Q: What does r2SCAN ΔSCF on r2SCAN+rVV10 geometries give for an Al atom (in C2H6AlO3; bonded to O and C, and to 3 O of the surface) of the adsorbed product of the step O-AlMe2* + O3 → O-AlMe(OOOMe)* (earlier: AlMe3 monomer binds at O-H and loses Me as CH4) on hydroxylated α-Al₂O₃(0001) termination with 15.3 μ-OH/nm² (surface coverage 0.73 nm⁻²) (remark: not checked against measurements; the product may have lower forms)?
A: The core-level Al 2p3/2 binding-energy shift (relative to Al bonded to 3 C in gaseous AlMe3) is -1.90 eV, the initial-state part of the Al 2p3/2 shift (relative to Al bonded to 3 C in gaseous AlMe3) is -0.93 eV and the final-state (screening) part of the Al 2p3/2 shift (relative to Al bonded to 3 C in gaseous AlMe3) is -0.97 eV.

Q: What does r2SCAN ΔSCF on r2SCAN+rVV10 geometries give for an Al atom (in C4H10AlO; bonded to O and C, and to 2 Ru of the surface) of reacted AlMe2(OiPr) (split into C4H10AlO (on Al and Ru) and CH3 (on Ru)) on pristine RuAl (110) facet (surface coverage 1.00 nm⁻²) (remark: not checked against measurements; other products may be lower)?
A: The core-level Al 2p3/2 binding-energy shift (relative to Al bonded to O and 2 C in gaseous AlMe2(OiPr), after adding the adsorbate-free surface's work function) is -2.28 eV, the initial-state part of the Al 2p3/2 shift (relative to Al bonded to O and 2 C in gaseous AlMe2(OiPr), after adding the adsorbate-free surface's work function) is 0.84 eV and the final-state (screening) part of the Al 2p3/2 shift (relative to Al bonded to O and 2 C in gaseous AlMe2(OiPr), after adding the adsorbate-free surface's work function) is -3.12 eV.

Task: estimate the HSE06 ΔSCF on r2SCAN+rVV10 geometries result for a surface Al atom (bonded to 4 N; 2.4 Å below the surface's top heavy atom; one of 6 alike) of AlN(10-10), with one F on each top Al and one H on each top N (remark: its lab check passed, but had no case like this).
Answer: core-level Al 2p3/2 binding-energy shift (relative to the substrate's own line) 0.21 eV

Task: estimate the RPBE ΔSCF on r2SCAN+rVV10 geometries result for a surface Al atom (bonded to 6 Ni and 4 Al, and to Ni of the adsorbate; level with the adsorbate-free surface's top heavy atom; one of 2 alike) beside intact adsorbed Ni(CO)4 on bare NiAl(110) (coverage 1.08 per nm²) (remark: its lab check passed, but had no case like this; partly dissociated, with a bond stretched by over 18%; at best metastable, as a reacted form is lower).
Answer: core-level Al 2p3/2 binding-energy shift (relative to the substrate's own line) 0.18 eV